First-principles data

Crystal  System  Theory  Remark  ¹⁷O NMR quadrupolar coupling parameter C_Q [MHz]
a-InGaZnO4 at a low density of 5.53 g/cm³  O atom (bonded to 1 In, 1 Ga and 1 Zn at 1.82 to 2.14 Å), no defects, quench #6  r2SCAN with semicore states  such values missed their lab check; a learned potential made the glass; the sign means little, as η is near 1  4.72